Calculated properties

| Compound | System | Theory | Remark | Result |
|---|---|---|---|---|
| gas-phase reaction TeHPh → TeH + Ph | - | a collision-limit estimate on ωB97M-V//PBE0-D3(BJ) | not checked against measurements; spin-orbit coupling is treated only roughly | upper-bound log10 k(p→∞) at 200 °C, with k in s⁻¹ -11.4; upper-bound log10 k(p→∞) at 300 °C, with k in s⁻¹ -6.4; upper-bound log10 k(p→∞) at 400 °C, with k in s⁻¹ -2.9 |
| gaseous GeOBr2⁻ | doublet, anion of: dibromooxogermanium | ωB97X-D3(BJ) | - | Hirshfeld charge of the germanium atom 0.17 e; Hirshfeld charge of the oxygen atom -0.53 e; Hirshfeld partial charge on each bromine atom -0.32 e; Hirshfeld spin population on the Ge atom 0.45; Hirshfeld spin population on the O atom 0.26; Hirshfeld N$_α$ − N$_β$ for each Br atom 0.15 |
| amorphous HfO$_2$ surface with an OH density of 6.7 nm⁻² | (cyclopentadienyl)tris(dimethylamido)hafnium adsorbed on a full inhibitor layer of isopropanol (bound by iPrOH + OH* → C3H7O* + H2O; 5.0 per nm²), 1.19 nm² of surface per supercell | r2SCAN+rVV10 | not checked against measurements; one patch of a glass that a learned potential made | molecular ΔE$_{ads}$ (negative for binding) -0.77 eV |
| reaction [InF(H$_2$O)$_5$]²⁺ ⇌ [InF(OH)(H$_2$O)$_4$]⁺ + H⁺ in aqueous solution | - | PBE0-D3(BJ)/SMD//B3LYP-D4 with 12 explicit outer waters | the same calculation in ωB97M-V/SMD missed its lab check; the method's mean absolute error on like measurements is 2.2 log units | −log₁₀ K$_a$ (T = 25 °C) 3.2 |
| otherwise clean (2×4)-reconstructed (001) surface of InP with mixed dimers | reaction AsH2C(CH3)3(g) + CH3* → AsHC(CH3)3* + CH4(g) (exchange with a surface group; the molecule's H atom bonds to the surface group's C atom, and the rest of the molecule stays on the surface) at a surface In atom, H on an adjacent P, 2.77 nm² surface cell | r2SCAN+rVV10 | - | transition-state interatomic distance of the H–C bond made in the reaction 1.47 angstrom; TS bond length of the As–H bond that is cleaved 1.85 angstrom; TS bond length of the In–C bond that is cleaved 2.39 angstrom; lower bound on the imaginary vibrational wavenumber of the transition state 1237 cm⁻¹ |
| β-molybdenum disilicide | Mg$_{i}$ | HSE06 | the guest may have taken a host atom's site; this charge state isn't settled | closest magnesium–silicon distance, charge state 0 2.31 angstrom |
| hawleyite (cadmium sulfide) | As$_{i}$ | r2SCAN with HSE06 band edges | a lower state may be missing; the guest may have taken a host atom's site; an unsure finite-size correction; a charge may not be stable | transition level ε(3+/2+) measured from the VBM 0.64 eV; transition level ε(3+/2+) measured down from the CBM 1.46 eV |
| product complex for the gas-phase ligand-exchange reaction HfF$_4$ + Al(C$_2$H$_5$)$_3$ → Hf(C$_2$H$_5$)F$_3$ + Al(C$_2$H$_5$)$_2$F | singlet state | PW6B95-D3(BJ)//ωB97X-D3(BJ) | not checked against measurements | ΔH_298 with respect to the isolated reactants -147.2 kJ mol⁻¹ |
| Cl substituting for Al at the Σ9 (221)[1-10] symmetric tilt grain boundary in CsCl-type RuAl | 1 solute atom per 0.80 nm² | PBEsol | not checked against measurements | energy of the solute at its most stable segregation site minus that on a substitutional site in bulk RuAl -0.87 eV |
| gas-phase reaction MoO2Br2 + Si(OSiH3)3 → MoO2Br + SiBr(OSiH3)3 | second reactant: a molecular model of an E′ centre, which is a threefold Si with an unpaired electron; surface modeled: silica | transition-state theory with Eckart tunneling on r2SCAN-D4//ωB97X-D3(BJ) | not checked against measurements; the pair has a much lower bound form, so the molecule may stay on the site instead; part of the path wasn't followed, so the barrier may be higher; overstated, as the saddle lies below the reactants; another path may be far faster | log₁₀ of the rate coefficient in cm³ molecule⁻¹ s⁻¹ at 100 °C in the high-pressure limit -14.1; log₁₀ of the rate coefficient in cm³ molecule⁻¹ s⁻¹ at 200 °C in the high-pressure limit -14.6; log₁₀ of the rate coefficient in cm³ molecule⁻¹ s⁻¹ at 300 °C in the high-pressure limit -14.9; log₁₀ of the rate coefficient in cm³ molecule⁻¹ s⁻¹ at 400 °C in the high-pressure limit -15.1 |
| BN* on Ru(0001) | - | optB88-vdW//rev-vdW-DF2 | the same calculation in rev-vdW-DF2 missed its lab check | E$_f$ [BH$_3$(g)/NH$_3$(g)/H$_2$(g) reference] -1.08 eV |
| amorphous TiO$_2$ surface with an OH density of 4.1 nm⁻² | reaction O-H* + Hf(MeCp)2Me2 → O-Hf(MeCp)Me2* + MeCpH (Hf(MeCp)2Me2 = dimethylbis(methylcyclopentadienyl)hafnium), 1.46 nm² of surface per supercell | optB88-vdW//r2SCAN+rVV10 | r2SCAN+rVV10 missed its lab check on barriers; one patch of a glass that a learned potential made | barrier height measured from the adsorbed state 1.07 eV; E$_{TS}$ relative to the separated reactants -0.36 eV |